First-principles data

At the DFT (r2SCAN) level, tetragonal Co₂ZnGa₂ (P4/mbm, tetragonal) shows a site moments (Co) of 0.96 μB.
According to DFT (r2SCAN), tetragonal VRh₅Al₄ (P4/mmm, tetragonal) has an electrons per atom (filled shells, V 3d) of 3.7, a band centre from the Fermi level (filled shells, V 3d) of -2.08 eV, an electrons per atom (filled shells, Rh 4d) of 8.5, a band centre from the Fermi level (filled shells, Rh 4d) of -3.40 eV, an electrons per atom (filled shells, Al 3p) of 2.1 and a band centre from the Fermi level (filled shells, Al 3p) of -4.67 eV.